First-principles data

Formula & System & Method & Remark & Result \\
\hline
Pca2₁ HfO$_{2}$ with 6.25% Nd on cation sites, compensated by vacancies on 1.56% of O sites & (111) film, 0% epitaxial strain, one Hf$_{30}$Nd$_{2}$O$_{63}$ SQS supercell & r²SCAN+rVV10 & - & Z*(Nd), mean 4.15 e; Z*(Hf), mean 5.18 e; Z*(O), mean -2.60 e \\
polar orthorhombic (Pca21) HfO2 with Nd on 6.25% of the cation sites and compensating vacancies on 1.56% of the O sites & stress-free, one quasi-random Hf30Nd2O63 cell & r²SCAN+rVV10 & - & Z*(Nd), mean 4.15 e; Z*(Hf), mean 5.18 e; Z*(O), mean -2.60 e \\
Nd-doped tetragonal (P42/nmc) Hf$_{0.5}$Zr$_{0.5}$O$_{2}$ with Nd on 18.8% of cation sites and compensating vacancies on 4.69% of O sites & fully relaxed, single Hf$_{13}$Zr$_{13}$Nd$_{6}$O$_{61}$ SQS & r²SCAN+rVV10 & the tetragonal cell is distorted, and is tetragonal only on average; the cell is held, and may deform if free; nearer to cubic than to tetragonal & Z*(Nd), mean 4.13 e; Z*(Hf), mean 5.26 e; Z*(Zr), mean 5.35 e; Z*(O), mean -2.67 e \\